{"compound": "AcNd2Na3Te6", "space_group": "C2/m", "method": "r2SCAN+rVV10", "minimum sodium–tellurium bond distance d_min [Å]": 3.18, "minimum neodymium–tellurium bond distance d_min [Å]": 3.18, "minimum actinium–tellurium bond distance d_min [Å]": 3.30}
{"compound": "SrBaAs6", "space_group": "Cm", "method": "r2SCAN+rVV10", "incompressibility [GPa]": 44}
{"compound": "Zn2La2Ca", "space_group": "Cmcm", "method": "DFT (r2SCAN)", "reflectivity for light of wavelength 450 nm [%]": 62, "reflectivity for light of wavelength 550 nm [%]": 64, "reflectivity for light of wavelength 633 nm [%]": 64, "reflectivity for light of wavelength 650 nm [%]": 64}
{"compound": "La2PSe", "space_group": "Pmmn", "method": "r2SCAN+rVV10", "principal EFG component Vzz at the P site [×10²¹ V/m²]": 1.11, "η of the EFG at P": 0.48, "principal EFG component Vzz at the Se site [×10²¹ V/m²]": -1.27, "η of the EFG at Se": 0.57}